Computed values

a freestanding ZrO2 membrane with (100) faces and 6 cation layers, derived from the polar oIII polymorph (Pca2_1) (polarization along c, NH3 adsorbed on both sides, 1 per side per 26 Å² surface cell) was studied in r²SCAN+rVV10 (remark: not checked against measurements), where its cation-plane spacing d(1–2), numbered from the outermost plane, mean of top and bottom equals 2.640 Å, its cation-plane spacing d(2–3), numbered from the outermost plane, mean of top and bottom equals 2.647 Å and its cation-plane spacing d(3–4), numbered from the outermost plane, mean of top and bottom equals 2.643 Å.
Within r²SCAN+rVV10, a freestanding Hf0.5Zr0.5O2 membrane with (111) faces and 5 cation layers, derived from the polar oIII polymorph (Pca2_1) (2 H2O adsorbed for every 45 Å² of each face, alternately stacked Hf and Zr planes, polar direction parallel to c) (remark: not checked against measurements) is found to have an out-of-plane distance between metal-ion layers 1 and 2, numbered from the positively poled face of 2.877 Å, an out-of-plane distance between metal-ion layers 2 and 3, numbered from the positively poled face of 2.983 Å, an out-of-plane distance between metal-ion layers 3 and 4, numbered from the positively poled face of 2.968 Å and an out-of-plane distance between metal-ion layers 4 and 5, numbered from the positively poled face of 2.969 Å.
Within r²SCAN+rVV10, an antipolar o-HfO2 (210) film (Pbca, freestanding, 8 cation layers thick) (hkl relative to a 10.0 Å × 5.2 Å × 5.0 Å cell, unpassivated) (remark: not checked against measurements) is found to have a cation-plane spacing d(1–2), numbered from the outermost plane, mean of top and bottom of 1.272 Å, a cation-plane spacing d(2–3), numbered from the outermost plane, mean of top and bottom of 2.228 Å, a cation-plane spacing d(3–4), numbered from the outermost plane, mean of top and bottom of 1.466 Å and a cation-plane spacing d(4–5), numbered from the outermost plane, mean of top and bottom of 2.116 Å.